DFT results

Crystal; Symmetry; Case; Method; Remark; Surface formation energy [J m-2]
tetragonal V₂Au₃; P4/nmm, No. 129; (110) face, 4.6 Å thin film; r2SCAN; "not the ground state; doubtful"; 1.16
Mg2BN2Br; C2/c; (010) surface, 9.9 Å film; HSE12s; doubtful: it includes the strain energy of another functional's geometry; 0.81
tetragonal Au₈Ag; I4/mmm, No. 139; (110) face, 6.1 Å thin film; LDA; doubtful: it includes the strain energy of another functional's geometry; 1.65
Ni2CuSn4; R-3m; (10-11) surface, 3.6 Å film; PBEsol; -; 0.91
orthorhombic Au₄Al; Cmmm, No. 65; (010) face, 4.9 Å thin film; r2SCAN; -; 0.95
monoclinic YSc₂Te₄; C2/m, No. 12; (001) face, 12.8 Å thin film; HSE03; doubtful: it includes the strain energy of another functional's geometry; 0.89
orthorhombic YCoGe₂; Cmcm, No. 63; (100) face, 6.1 Å thin film; r2SCAN+rVV10; -; 1.67
cubic dinickel silicide; Fm-3m, No. 225; (111) face, 6.1 Å thin film; PBEsol; -; 1.57
HgZn2S3; R3m; (11-20) surface, 7.8 Å film; mBEEF; doubtful: it includes the strain energy of another functional's geometry; 0.25
trigonal CsCdBiBr₆; P312, No. 149; (11-20) face, 14.5 Å thin film; r2SCAN; -; 0.14
orthorhombic Hf₂WTiO₈; Imm2, No. 44; (100) face, 10.0 Å thin film; MS1; doubtful: it includes the strain energy of another functional's geometry; 1.10
TiW; Cmme; (110) surface, 7.7 Å film; r2SCAN; -; 2.84
Ag4Cu; P4/nmm; (100) surface, 4.3 Å film; MEAM (force field); doubtful: the cell's symmetry or starting geometry may have kept it from a lower structure; 0.99
tetragonal CsRbBr₂F₂; I4mm, No. 107; (100) face, 8.3 Å thin film; HISS; doubtful: it includes the strain energy of another functional's geometry; 0.21
FeCo5; P-3m1; (10-10) surface, 10.2 Å film; EAM (force field); doubtful: the cells may differ in a second way, such as a distortion that only some of them made, so their differences needn't come from the stated change; 2.20
orthorhombic TiSn₂; Fddd, No. 70; (010) face, 4.8 Å thin film; HSEsol; doubtful: it includes the strain energy of another functional's geometry; 1.00
rhombohedral CsLaTe₂; R3m, No. 160; (11-20) face, 9.3 Å thin film; PBEsol; -; 0.42
hexagonal ScPt₃Al₂; P6₃/mmc, No. 194; (10-10) face, 3.7 Å thin film; r2SCAN+SOC; doubtful: it includes the strain energy of another functional's geometry; 1.98
trigonal CaCu₂S₂; P-3m1, No. 164; (11-20) face, 3.8 Å thin film; HSE06; -; 0.54
tetragonal RuPt₂; I4/mmm, No. 139; (001) face, 11.7 Å thin film; r2SCAN; -; 1.78
ZrAu; P4/nmm; (101) surface, 12.2 Å film; PBEsol; -; 2.07
TlSe-type InGaTe₂; -; (100) face, 12.4 Å thin film; HSE06; doubtful: it includes the strain energy of another functional's geometry; 0.13
cotunnite hafnium oxide; -; (010) face, 4.9 Å thin film; HISS+SOC; doubtful: it includes the strain energy of another functional's geometry; 1.05
hexagonal Sc₃RuAl₃Sn₂; P-62m, No. 189; (10-10) face, 18.0 Å thin film; SevenNet-l3i5 (machine-learned potential); -; 0.94
trigonal Sc₃AgIn₂; P-3m1, No. 164; (10-10) face, 12.8 Å thin film; r2SCAN; -; 1.21
monoclinic TlFeS₂; C2/m, No. 12; (100) face, 5.0 Å thin film; r2SCAN; doubtful; 0.04
orthorhombic ScNiP; Pnma, No. 62; (010) face, 5.6 Å thin film; PBEsol; -; 2.17
ScZr2N3; P-3m1; (10-10) surface, 11.1 Å film; TM; doubtful: it includes the strain energy of another functional's geometry; 3.36
tetragonal Cu₂SiSe₄; I-42m, No. 121; (101) face, 14.2 Å thin film; vdW-DF3-opt1; doubtful: it includes the strain energy of another functional's geometry; 0.44
Ag2PdO2; Immm; (010) surface, 4.5 Å film; PBEsol; -; 0.89
tetragonal HfZr₃CN₃; P4mm, No. 99; (110) face, 6.9 Å thin film; HSE06; doubtful: it includes the strain energy of another functional's geometry; 1.55
tetragonal HfWO₄; P4/nmm, No. 129; (100) face, 7.1 Å thin film; LDA; doubtful: it includes the strain energy of another functional's geometry; 1.43